Computed values

Formula & Symmetry & System & Method & Remark & Defect formation energy [eV] \\
\hline
In2Ga5AlP8 & P3m1 & neutral P vacancy (site 6 of 8), 48-atom cell, from the pure elements & GGA-PBEsol & - & 3.00 \\
Al$_{3}$MgBa$_{2}$Ge$_{4}$ & P$\bar{4}$m2, No. 115 & neutral vacant germanium site (site 2 of 3), 30-atom cell, from the pure elements & PET-OMAD-S (machine-learned potential) & - & 1.24 \\
Sc8C3O & R-3m & neutral C interstitial, 48-atom cell, from the pure elements & r2SCAN meta-GGA & - & -1.95 \\
TaTi$_{2}$B$_{6}$ & P$\bar{3}$1m, No. 162 & neutral vacant titanium site, 54-atom cell, from the pure elements & r2SCAN+SOC & doubtful: it includes the strain energy of another functional's geometry & 3.53 \\
RuTa$_{15}$ & Pm$\bar{3}$m, No. 221 & neutral ruthenium-on-tantalum antisite defect (site 4 of 4), 32-atom cell, Ru-rich & GGA-PBEsol & - & -0.90 \\
Rb3PtO4 & I4/mmm & neutral O vacancy, 32-atom cell, from the pure elements & GGA-PBEsol & - & 0.84 \\
Ge5Si & R32 & neutral Si interstitial, 48-atom cell, Ge-rich & PET-MAD-S 1.6 (machine-learned potential) & - & 3.58 \\
SnGe2 & Pmm2 & neutral Ge vacancy (site 8 of 8), 24-atom cell, Sn-rich & GGA-PBEsol & - & 1.29 \\